According to r2SCAN, an O atom (bonded to 3 Ga; 3.31 Å from the defect) at an O vacancy with one H 4.1 Å away (charge +1; as H on metal; the missing O was bonded to 3 Ga; the metals nearest to the vacant site are Ga at 2.2 Å, Ga at 2.6 Å, Ga at 2.9 Å, Ga at 3.1 Å and Ga at 3.1 Å) in amorphous ternary oxide containing indium and gallium in a mole ratio of 1 to 5 (remark: such values missed their lab check; a learned potential made the glass) has a ¹⁷O quadrupole coupling constant (C_Q) of 5.19 MHz and an asymmetry parameter of the nuclear quadrupole interaction of 0.41.
At the LAK on r2SCAN geometries level, an O atom (of a hydroxyl; neighbours Ga at 1.85 Å (which has 4 O), Zn at 2.12 Å (4 O); H at 0.982 Å; 0.98 Å from the defect) at interstitial H (charge +1; as a hydroxyl; nearest metals Ga at 2.3 Å, Zn at 2.4 Å, Zn at 2.8 Å, Ga at 3.0 Å and Ga at 3.3 Å) in amorphous ternary oxide containing gallium and zinc in a mole ratio of 5 to 1 (remark: such values missed their lab check; a learned potential made the glass; the sign means little, as η is near 1) shows a ¹⁷O quadrupole coupling constant (C_Q) of 6.38 MHz and an asymmetry parameter of the nuclear quadrupole interaction of 0.99.
At the r2SCAN level, an O atom (bonded to 3 In and 1 Ga; 3.88 Å from the defect) at interstitial H (charge -1; as a hydroxyl; nearest metals Ga at 2.3 Å, In at 2.4 Å, In at 2.5 Å, In at 2.7 Å and In at 2.8 Å) in amorphous ternary oxide containing indium and gallium in a mole ratio of 2 to 1 (remark: such values missed their lab check; a learned potential made the glass; it may ionize in a larger cell; metals trap two of the electrons, and in HSE06 such forms are almost never as stable as charge +1) shows a ¹⁷O quadrupole coupling constant (C_Q) of 2.04 MHz and an asymmetry parameter of the nuclear quadrupole interaction of 0.85.
According to LAK on r2SCAN geometries, an O atom (bonded to 2 Ga and 1 Zn; 2.79 Å from the defect) at interstitial H (charge -1; as H on metal; nearest metals Ga at 1.5 Å, Zn at 2.2 Å, Ga at 2.7 Å, Ga at 3.2 Å and Zn at 3.7 Å) in amorphous ternary oxide containing gallium and zinc in a mole ratio of 2 to 1 (remark: such values missed their lab check; a learned potential made the glass; usually not the lowest form at this charge) has a ¹⁷O quadrupole coupling constant (C_Q) of 4.75 MHz.
At the LAK on r2SCAN geometries level, an O atom (bonded to 2 In and 1 Ga; 3.07 Å from the defect) at an O vacancy (charge +2; the missing O was bonded to 3 In and 1 Zn; nearest metals In at 2.3 Å, In at 2.3 Å, Zn at 2.5 Å, In at 2.5 Å and Ga at 3.4 Å) in amorphous In-Ga-Zn oxide (In:Ga:Zn = 3:2:1) (remark: such values missed their lab check; a learned potential made the glass; includes a lasting rearrangement of the glass) shows a ¹⁷O quadrupole coupling constant (C_Q) of 4.66 MHz.
At the HSE06 on r2SCAN geometries level, an O atom (bonded to 2 Ga and 1 Zn; 3.06 Å from the defect) at an O vacancy with one H 3.9 Å away (charge -1; as H on metal; the missing O was bonded to 1 In, 2 Ga and 1 Zn; the metals nearest to the vacant site are Zn at 1.5 Å, Ga at 1.8 Å, Ga at 2.1 Å, Zn at 2.6 Å and In at 3.6 Å) in amorphous In-Ga-Zn oxide (In:Ga:Zn = 2:3:1) (remark: such values missed their lab check; a learned potential made the glass; metals trap two of the electrons, and in HSE06 such forms are almost never as stable as charge +1) shows a ¹⁷O quadrupole coupling constant (C_Q) of 5.33 MHz.